Calculated properties

crystal, system, functional, remark, result
the reaction cyclo[C(CH)CHCHCHCH]* + O* → cyclo[C(C)CHCHCHCH]* + OH* on Rh(100), -, optB88-vdW//rev-vdW-DF2, not checked against measurements, energy of reaction with all species adsorbed separately -0.05 eV
reaction Ru(EtCp)2* → Ru(EtCp)* + (EtCp)* on Al/Ru-terminated RuAl(110), -, RPBE//rev-vdW-DF2, this method puts whole depositions too far uphill, energy of reaction with all species adsorbed separately -1.18 eV
α-cristobalite SiO2(101) with 4.9 single silanols per nm², "reaction Mg-O-H* + Sn(NMe2)4 → Mg-O-Sn(NMe2)3* + HNMe2 (next cycle's ligand exchange; following O-H* + MgCp2 → O-Mg(C5H5)* + CpH and then O-Mg(C5H5)* + H2O → O-Mg(OH)* + CpH; the grafted Mg is bonded to two O and one OH of the surface), 1.63 nm² cell", r²SCAN+rVV10, not checked against measurements; the reference surface relaxed to a lower form; the starting fragment isn't quite the equation's, "reaction energy after byproduct desorption, relative to the separated reactants -1.55 eV; energy change on going from infinitely separated reactants to surface-bound products, before any desorb -2.63 eV; energy required to desorb the gaseous product 1.08 eV"
Ni(tmeda)Cl2(ads) + Al(CH3)2(ads) → Ni(tmeda)Cl(ads) + Al(CH3)2Cl(ads) on NiAl(100) with Al termination, tmeda: tetramethylethylenediamine, rev-vdW-DF2, this method puts whole depositions too far uphill, energy of reaction with all species adsorbed separately -0.14 eV
cleavage of CH2NH* into CHNH* and H* on the Al/Cu-terminated (101) surface of θ-phase CuAl2, -, optB88-vdW//rev-vdW-DF2, not checked against measurements, energy of reaction with all species adsorbed separately 0.45 eV
the reaction Hf(cyclo[CCHCHCHCH])(Cp)* → Hf(cyclo[CCHCHCHCH])* + (Cp)* on Hf/N-terminated HfN(100), -, optB88-vdW//rev-vdW-DF2, this method puts whole depositions too far uphill, energy of reaction with all species adsorbed separately 0.74 eV
the reaction SiH4* → SiH3* + H* on Si-terminated TaSi2(10-12) precovered with 11.8 Si per nm², 1.53 nm² cell, r²SCAN+rVV10//rev-vdW-DF2, not checked against measurements, energy of reaction with all species adsorbed separately -1.37 eV
otherwise clean Ge(001)-2×1, "reaction Si2H5* → SiH2* + SiH3* (decomposition of an adsorbed fragment; the group's SiH3 moves to a surface Ge atom that is three or more bonds from its site, and its Si atom bonds to a surface Ge atom that is two bonds from its site) at the two atoms of one dimer (Ge-Si2H5 and Ge-H), 2.56 nm² cell", HSE06-D3(BJ)//r²SCAN+rVV10, "not checked against measurements; a state with two lone dangling bonds may have a lower, spin-polarized form; other bonds change too; the reference surface relaxed to a lower form", "reaction energy, E(products) − E(reactants) 0.33 eV"
amorphous Ga2O3 network, "reaction Ga-O + H2S → Ga-SH + H-O of one molecule with one Ga-O bond, attack at the Ga of one GaO5 unit, 1.85 Å bond taken as typical, leaving O shared by 2 Ga with a bridging angle of 126°", rev-vdW-DF2 on r²SCAN+rVV10 geometries, the same calculation in r2SCAN+rVV10 missed its lab check on reaction energies; a learned potential made the glass; other bonds change too; the search is unsure in glasses with a metal; the attacked bond doesn't fully break, reaction energy relative to the gas-phase molecule and the pristine glass (negative = exothermic) 0.87 eV
amorphous Ta2O5 with 4.7 OH/nm², "reaction O-H* + O-AlEt2* → (O)2AlEt* + C2H6 (later ligand exchange; following O-H* + AlEt3 → O-AlEt2* + C2H6; the grafted Al is bonded to one O and one OH of the surface), cell cross-section 1.27 nm² parallel to the surface", HSE06-D3(BJ)//r²SCAN+rVV10, not checked against measurements; one patch of a glass that a learned potential made, "energy change of reaction, final state = separated products -0.20 eV; reaction energy to infinitely separated products (best site among those sampled) -0.68 eV; ΔE_rxn (adsorbed products, before desorption) -0.59 eV; ΔE_des of the gaseous product 0.39 eV"
decomposition of SiFN(CH3)2* into SiN(CH3)2* and F* over the Mo/Si-terminated (110) facet of MoSi2 in its tetragonal phase, -, RPBE//rev-vdW-DF2, not checked against measurements, energy of reaction with all species adsorbed separately 0.62 eV
reaction AlH(N(CH3)3)* → AlH* + N(CH3)3* on Al-terminated D023-ZrAl3(110), -, r²SCAN+rVV10//rev-vdW-DF2, this method puts whole depositions too far uphill, energy of reaction with all species adsorbed separately -0.12 eV